{"compound": "TiClF", "space_group": "P63/mmc", "system": "(11-20) surface, 8.1 Å film", "method": "r2SCAN meta-GGA", "valence band maximum below the vacuum level [eV]": 4.28}